Computed values

DFT (PBE) gives Tl [P6₃/mmc] (+0.5% equibiaxial strain in (0001)) a DOS within ~0.2 eV of EF of 0.451 states/eV per atom, a mean carrier speed at the Fermi energy of 10.41 10⁵ m/s, a strain energy per atom of 0.127 meV atom⁻¹ and a ⟨σ∥⟩ (tension positive) of 0.231 GPa.
PBE+U predicts that Sr₃Mg₂Gd₂Sb₆ [Pbam] has an average volume per atom of 32.3 Å³ per atom.